According to r²SCAN, a metal with a share of the trapped electrons at interstitial H (charge -1; with two electrons trapped on metals) in amorphous InGaZnO4 of low density (4.75 g/cm³) (remark: such values missed their lab check; a learned potential made the glass; some sites may ionize in a larger cell; some sites aren't minima in HSE06; some sites include a lasting rearrangement of the glass; most sites are probably less stable than at charge +1) has a mean abs(C_Q) of ⁶⁷Zn for 8 sites with Zn as that atom of 27.6 MHz, a ⁶⁷Zn NMR quadrupolar coupling magnitude abs(C_Q), lowest of 8 Zn sites of 16.3 MHz, a largest absolute ⁶⁷Zn quadrupole coupling constant C_Q among 8 sites occupied by Zn of 42.3 MHz and a standard deviation (1σ) of the magnitude of the ⁶⁷Zn quadrupolar coupling constant C_Q over 8 Zn sites of 9.3 MHz. At the LAK on r2SCAN geometries level, the nearest metal to an H on metal at an O vacancy holding one H (charge +1) in a-In–Ga–Zn–O with cation ratio In:Ga:Zn = 3:1:2 (remark: such values missed their lab check; a learned potential made the glass; some sites include a lasting rearrangement of the glass) shows a mean abs(C_Q) of ⁶⁷Zn for 9 sites with Zn as that atom of 18.8 MHz, a ⁶⁷Zn NMR quadrupolar coupling magnitude abs(C_Q), lowest of 9 Zn sites of 7.5 MHz, a largest absolute ⁶⁷Zn quadrupole coupling constant C_Q among 9 sites occupied by Zn of 34.9 MHz and a standard deviation (1σ) of the magnitude of the ⁶⁷Zn quadrupolar coupling constant C_Q over 9 Zn sites of 7.9 MHz. According to HSE06 on r2SCAN geometries, the nearest metal to an H on metal at an O vacancy holding two H (charge 0) in amorphous ternary oxide containing indium and zinc in a mole ratio of 1 to 1 (remark: such values missed their lab check; a learned potential made the glass; some sites aren't minima in HSE06; some sites include a lasting rearrangement of the glass) has a mean abs(C_Q) of ⁶⁷Zn for 5 sites with Zn as that atom of 21.7 MHz, a ⁶⁷Zn NMR quadrupolar coupling magnitude abs(C_Q), lowest of 5 Zn sites of 10.1 MHz, a largest absolute ⁶⁷Zn quadrupole coupling constant C_Q among 5 sites occupied by Zn of 33.6 MHz and a standard deviation (1σ) of the magnitude of the ⁶⁷Zn quadrupolar coupling constant C_Q over 5 Zn sites of 8.5 MHz. At the r²SCAN level, the nearest metal to an H on metal at an O vacancy holding one H (charge +1) in a-In–Ga–Zn–O with cation ratio In:Ga:Zn = 2:1:2 (remark: such values missed their lab check; a learned potential made the glass; some sites include a lasting rearrangement of the glass) shows a mean abs(C_Q) of ⁶⁷Zn for 8 sites with Zn as that atom of 21.3 MHz, a ⁶⁷Zn NMR quadrupolar coupling magnitude abs(C_Q), lowest of 8 Zn sites of 16.3 MHz, a largest absolute ⁶⁷Zn quadrupole coupling constant C_Q among 8 sites occupied by Zn of 27.7 MHz, a standard deviation (1σ) of the magnitude of the ⁶⁷Zn quadrupolar coupling constant C_Q over 8 Zn sites of 4.3 MHz, a mean absolute ⁷¹Ga quadrupolar coupling constant C_Q over 9 sites where that atom is Ga of 15.3 MHz and a ⁷¹Ga nuclear quadrupole coupling constant C_Q (smallest absolute value, 9 sites with Ga in that position) of 7.0 MHz. At the LAK on r2SCAN geometries level, the metal atom (of those within 4 Å) whose 1s level changes most at interstitial H (charge +1) in a-In–Ga–Zn–O with cation ratio In:Ga:Zn = 2:1:3 (remark: such values missed their lab check; a learned potential made the glass; most sites include a lasting rearrangement of the glass) shows a mean abs(C_Q) of ⁶⁷Zn for 13 sites with Zn as that atom of 22.7 MHz, a ⁶⁷Zn NMR quadrupolar coupling magnitude abs(C_Q), lowest of 13 Zn sites of 11.2 MHz, a largest absolute ⁶⁷Zn quadrupole coupling constant C_Q among 13 sites occupied by Zn of 33.7 MHz, a standard deviation (1σ) of the magnitude of the ⁶⁷Zn quadrupolar coupling constant C_Q over 13 Zn sites of 7.2 MHz, a ⁶⁷Zn NQCC magnitude abs(C_Q), averaged over the 9 sites where it is bonded to 4 O of 22.8 MHz and a ⁶⁷Zn NQCC magnitude abs(C_Q), averaged over the 4 sites where it is bonded to 5 O of 22.4 MHz. According to HSE06 on r2SCAN geometries, the nearest metal to an H on metal at interstitial H (charge -1) in a-In–Ga–Zn–O with cation ratio In:Ga:Zn = 1:2:1 (remark: such values missed their lab check; a learned potential made the glass; most sites include a lasting rearrangement of the glass; most sites probably have a lower form) has a mean abs(C_Q) of ⁶⁷Zn for 12 sites with Zn as that atom of 23.6 MHz, a ⁶⁷Zn NMR quadrupolar coupling magnitude abs(C_Q), lowest of 12 Zn sites of 11.5 MHz, a largest absolute ⁶⁷Zn quadrupole coupling constant C_Q among 12 sites occupied by Zn of 37.0 MHz, a standard deviation (1σ) of the magnitude of the ⁶⁷Zn quadrupolar coupling constant C_Q over 12 Zn sites of 7.8 MHz, a ⁶⁷Zn quadrupole coupling constant magnitude C_Q averaged over the 9 sites where the ⁶⁷Zn bonds to 3 O and 1 H of 24.2 MHz and a ⁶⁷Zn quadrupole coupling constant magnitude C_Q averaged over the 3 sites where the ⁶⁷Zn bonds to 4 O and 1 H of 21.8 MHz.